DFT (LDA) predicts that tetragonal Co4Pt3 (space group I4/mmm, No. 139) (remark: doubtful: it includes the strain energy of another functional's geometry) has an enthalpy of formation of 0.01 eV/atom. DFT-r2SCAN predicts that hexagonal MgZrNi (space group P-62m, No. 189) has an enthalpy of formation of -0.19 eV/atom. BEEF-vdW predicts that TaMnPd2 (space group I4/mmm) (remark: not the ground state) has an enthalpy of formation of -0.25 eV/atom. DFT-PBEsol predicts that Ca6SnSiNF (space group F-43m) has an enthalpy of formation of -1.24 eV/atom. MS0 predicts that tetragonal Ir3P2 (space group P-4m2, No. 115) (remark: doubtful: it includes the strain energy of another functional's geometry) has an enthalpy of formation of -0.13 eV/atom. r²SCAN+rVV10 predicts that monoclinic WTa3S7Te (space group Pm, No. 6) has an enthalpy of formation of -1.07 eV/atom. DFT-HSE06 gives Lu2FeGaC (space group P4/mmm) an enthalpy of formation of -0.17 eV/atom. DFT-PBEsol predicts that monoclinic InAl3N3As (space group Cm, No. 8) has an enthalpy of formation of -0.61 eV/atom.